Computed values

r²SCAN run on Mo (molybdenum) (Im3̄m), ordered alloy formed by replacing 1 out of every 16 Mo atoms with Ga, neutral Mo₁₅Ga supercell, space group Pm-3m, uniaxial tension along [100], transverse stresses relaxed finished: transverse strain perpendicular to the loading direction and to [010] at 15% tensile strain = -4.5 %, transverse strain perpendicular to the loading direction and to [010] at 17.5% tensile strain = -5.7 %
r²SCAN run on PtAl₂ (platinum dialuminide) (Fm3̄m), CaF2 structure, [100] tensile test at a constant negative hydrostatic pressure of magnitude 2 GPa, other stresses relaxed, stress and strain zeroed at that pressure (remark: past the first instability in r2SCAN) finished: ε_trans along [010] at ε_axial = +25% = -8.1 %, ε_trans along [010] at ε_axial = +27.5% = -8.6 %, ε_trans along [010] at ε_axial = +30% = -9.1 %, ε_trans along [010] at ε_axial = +32.5% = -9.6 %, ε_trans along [010] at ε_axial = +35% = -9.8 %, ε_trans along [010] at ε_axial = +37.5% = -10.2 %